Computed values

[r2SCAN] bixbyite yttria, Cl substitutional on O (Cl_O), charge +1: Y Bader charge (one atom, 2.5 Å from the defect center) = 2.14 e, mean QTAIM charge q(Y) of 2 atoms 2.6 Å from the centre of the defect = 2.17 e, Y Bader charge (one atom, 2.8 Å from the defect center) = 2.19 e, mean QTAIM charge q(O) of 2 atoms 2.9 Å from the centre of the defect = -1.46 e, mean QTAIM charge q(O) of 2 atoms 3.1 Å from the centre of the defect = -1.47 e, mean QTAIM charge q(O) of 2 atoms 3.2 Å from the centre of the defect = -1.46 e